Computed values

| Formula | Symmetry | System | Method | Result |
|---|---|---|---|---|
| zircon-type hafnium silicate | - | P_Si-v_O pair, charge -3, C1 symmetry | HSE06 at r²SCAN's lattice | bond length P-O (at the defect) 1.703 Å |
| zinc-blende indium phosphide | F-43m | O_P-P_In pair, charge +3, C3v symmetry | HSE06 at r²SCAN's lattice | bond length P-O (at the defect, 64-site cell, one k-point) 1.504 Å |